DFT results

We ran GGA-PBEsol on Mn₆ZnSnN₂ (P4/mmm, no. 123) (under uniaxial strain of +1% in the [100] direction) and found that its net magnetic moment is 0.6 μB per atom.
When OsCl4 (Cmmm) is calculated with r²SCAN+rVV10, the net magnetic moment is 0.0 μB per atom.
When Pb2MnWO6 (C2/m) is calculated with HSE06 hybrid DFT, the net magnetic moment is 0.5 μB per atom.
We ran BEEF-vdW on Ir7Ni3 (C2/m) (+2.25% biaxial strain in the (001) plane) and found that its net magnetic moment is 0.2 μB per atom.
When Pt₃Ni₄Cu (I4/mmm, no. 139) (at 15 GPa) is calculated with rVV10 (remark: doubtful), the net magnetic moment is 0.4 μB per atom.
When RhAgP₂O₈ (C2/m, no. 12) (under biaxial strain of +1% in the (001) plane) is calculated with GGA-PBEsol, the net magnetic moment is 0.0 μB per atom.
We ran r2SCAN meta-GGA on CaMn₂O₅ (Pmmn, no. 59) (under uniaxial strain of +2% in the [001] direction) and found that its net magnetic moment is 0.0 μB per atom.
We ran GGA-PBEsol on FePd₃Ni₄ (I4/mmm, no. 139) and found that its net magnetic moment is 0.8 μB per atom.
We ran GGA-PBEsol on WV₂S₂Se₄ (P3m1, no. 156) (under +4.5% shear between [112̄0] and [11̄00]) and found that its net magnetic moment is 0.2 μB per atom.
When Ta₅VCo₁₀ (Immm, no. 71) (ε_biax = +3% in the (001) plane, all other strains zero) is calculated with r2SCAN meta-GGA (remark: doubtful: it relaxed to a cell whose proportions differ from the given one's by over 8%), the net magnetic moment is 0.6 μB per atom.
We ran GGA-PBEsol on MnZn2 (P4/mmm) (remark: not the ground state) and found that its net magnetic moment is 0.9 μB per atom.
When Sc₂MnTeO₈ (Cmmm, no. 65) (ferromagnetic (001) planes stacked antiferromagnetically) is calculated with GGA-PBEsol, the net magnetic moment is 0.0 μB per atom.